Simulation summary

With HSE06-D3(BJ)//r2SCAN+rVV10, we obtain for the reaction C3H9OSi* + H* → C3H10OSi at a full inhibitor layer of (dimethylamino)trimethylsilane (bound by SiMe3(NMe2) + H* → SiC3H9* + C2H7N; 3.1 per nm²) on hydroxyl-covered (-111) face of monoclinic-phase HfO2 with 2.3 singly coordinated and 2.3 bridging OH species per nm² (in-plane cell area 1.31 nm²) (remark: r2SCAN+rVV10 missed its lab check on layers' densities and losses; a lower path may exist) a kinetic barrier of 1.09 eV.